Calculated properties

| Crystal | Space group | Case | Method | ΔE relative to the Im-3m configuration [meV per atom] |
|---|---|---|---|---|
| tetragonal Mg₃ScAg₄ | P4/mmm | P4/mmm ordering, 50% unlike pairs | PET-MAD-S 1.6 (machine-learned potential) | -27.69 |
| tetragonal Ru₃RhAl₄ | P4/mmm | P4/mmm ordering, 50% unlike pairs | rVV10 | -3.355 |